Gd-doped rutile TiO2 with 1 Gd replacing Ti and 1 interstitial H per 16 formula units, lowest-energy configuration found, relaxed to zero stress, space group P1, parent rutile axes with a ≤ b by PBEsol on r²SCAN+rVV10 geometries (remark: not checked against measurements; the rutile cell can't hold a distortion that may lower it) => site-averaged aa component of the O Born effective charge tensor -2.96 e, mean Born charge of oxygen in the b direction -2.96 e, mean oxygen Born dynamical charge along c -3.55 e, site-averaged aa component of the H Born effective charge tensor 0.86 e, mean Born charge of hydrogen in the b direction 0.52 e, mean hydrogen Born dynamical charge along c 0.42 e
16-formula-unit rock-salt MgO cell with 1 Ti on the Mg sublattice and 1 empty Mg site, stress-free I4/mmm structure, most stable ordering found, pseudocubic frame with a ≤ b ≤ c by PBEsol on r²SCAN+rVV10 geometries (remark: not checked against measurements) => site-averaged aa component of the O Born effective charge tensor -2.04 e, mean Born charge of oxygen in the b direction -2.04 e, mean oxygen Born dynamical charge along c -2.02 e
In-doped rutile TiO2 with 2 In replacing Ti and 2 interstitial H per 8 formula units, lowest-energy configuration found, zero stress, space group Pm, axes of the ideal rutile cell with a ≤ b by PBEsol on r²SCAN+rVV10 geometries (remark: not checked against measurements) => site-averaged aa component of the O Born effective charge tensor -2.71 e, mean Born charge of oxygen in the b direction -2.82 e, mean oxygen Born dynamical charge along c -2.97 e, site-averaged aa component of the H Born effective charge tensor 0.81 e, mean Born charge of hydrogen in the b direction 0.49 e, mean hydrogen Born dynamical charge along c 0.34 e